DFT results

crystal	space group	functional	orbital moments (spins along a, Co) [μB]	orbital moments (spins along a, Ir) [μB]
ZrMnCo2Ir2Al2	P-4m2	r²SCAN+SOC	0.020	-0.010